Compound & Space group & Case & Method & Remark & Result & experiment \\
\hline
NiRu & R$\bar{3}$m & (11$\bar{2}$0) slab, slab thickness = 6.6 Å & DFT (PBE) & - & DOS near E$_{F}$ (about ±0.2 eV) 1.806 states/eV per atom & - \\
gallium selenide & - & two-dimensional crystal & PBEsol+D3(BJ) & - & ionization potential (IP) 5.75 eV & - \\
Sn2PtS4Se2 & P3m1 & Te substituting for Se (next to 3 Pt), 1 in 8 & PBE+D3(BJ) & - & a-axis lattice constant 3.712 Å; c 16.54 Å; ⟨d⟩ from the doped site to its 3 NNs 2.625 Å; volumetric strain based on volume per atom 0.876 % & - \\
TiTaC2 & R-3m & (10-10) surface, 4.5 Å film & DFT (PBE) & - & work function Φ 4.28 eV & - \\
NaInSe$_{2}$ & R$\bar{3}$m & (11$\bar{2}$0) slab, slab thickness = 6.0 Å & DFT (PBEsol) & - & electron affinity (EA) 3.75 eV & - \\
Ti$_{2}$Nb$_{2}$C$_{3}$N & I4/mmm & - & DFT (PBE) & doubtful: it includes the strain energy of another functional's geometry & energy relative to the composition-weighted average of TiNbN$_{2}$ and TiNbC$_{2}$ in their P4/mmm forms -38.63 meV per atom & - \\
Sn2S3Se & Cm & sheet, 1 layer & r²SCAN+D3(BJ) & doubtful & CBM effective mass 0.36 m₀ & - \\
LiSbSn$_{2}$O$_{6}$ & R3 & neutral Li$_{Sn}$ (site 1 of 2), 30-atom supercell, referenced to the pure elements & PET-OMat-S (machine-learned potential) & - & formation energy -0.55 eV & - \\
ReRu$_{3}$ & P6$_{3}$/mmc & (0001) slab, slab thickness = 8.6 Å & SevenNet-0 (machine-learned potential) & - & E$_{surf}$ 2.56 J/m2 & - \\
Hf2CN & P4/mmm & (110) surface, 4.6 Å film & DFT (PBEsol) & - & work function Φ 2.75 eV & - \\
γ-lithium aluminate & - & (001) slab, slab thickness = 9.4 Å & PW91 & doubtful: it includes the strain energy of another functional's geometry & E$_{surf}$ 1.62 J/m2 & - \\
GaBi$_{2}$SbTe$_{6}$ & - & two-dimensional crystal & DFT (PBE) & - & ionization potential (IP) 5.09 eV & - \\
LiCuClBr & P3m1 & (11$\bar{2}$0) slab, slab thickness = 7.8 Å & DFT (PBEsol) & - & calculated minimum direct band gap 2.395 eV & - \\
zinc silicon nitride & P3m1 & (11$\bar{2}$0) slab, slab thickness = 10.7 Å & HSE06@PBE & - & electron affinity (EA) 3.70 eV & - \\
Ge$_{3}$H & - & two-dimensional crystal, outermost H replaced by Br & hybrid DFT (HSE06) & - & calculated band gap 0.60 eV & - \\
In6Se5S & Cm & sheet, 2 layers & PBE+D3(BJ) & - & cleaving energy 0.30 J/m2 & - \\
1T-SnSe2 & P-3m1 & sheet, 2 layers & PET-OMat-S+D3(BJ) (machine-learned potential) & - & cleaving energy 0.39 J/m2 & - \\
V2NbTe6 & C2/m & - & MACE-MPA-0 (machine-learned potential) & - & arithmetic mean of the Voigt and Reuss shear moduli 14.11 GPa; VRH Young's modulus 35.74 GPa; highest Gamma-point phonon wavenumber of the calculated cell 239.2 cm⁻¹ & - \\
mercury sulfide & P6$_{3}$mc & Ga$_{Hg}$ (site 1 of 3), 5.56% Ga-doped & DFT (PBEsol) & - & a-axis lattice constant 4.162 Å; c 20.31 Å; ⟨d⟩ from the doped site to its 4 NNs 2.328 Å; volumetric strain based on volume per atom -0.613 % & - \\
Cd$_{6}$S$_{5}$Se & Cm & In$_{Cd}$ (site 1 of 6), on 1 of 18 sublattice sites & DFT (LDA) & doubtful: it includes the strain energy of another functional's geometry & substitution energy 0.75 eV & - \\
tin dioxide & I$\bar{4}$2d & - & SevenNet-0 (machine-learned potential) & - & ΔE$_{f}$ -1.34 eV atom⁻¹ & SnO2 (tetragonal, P42/mnm): formation enthalpy = -581 kJ/mol (293 K) \\
Hg$_{2}$AsI & R3m & (11$\bar{2}$0) slab, slab thickness = 4.5 Å & DFT (PBEsol) & - & E$_{surf}$ 0.08 J/m2 & - \\
In$_{6}$P$_{4}$SbAs & Cm & - & DFT (r2SCAN) & - & hole eff. mass (directional harmonic avg.) 0.102 m₀; energy relative to the composition-weighted average of In$_{3}$P$_{2}$As and In$_{3}$P$_{2}$Sb in their Imm2 forms 3.902 meV per atom & - \\
InAlO$_{3}$ & R3c & - & DFT (PBE) & - & static ε$_{r}$ 14.0 & - \\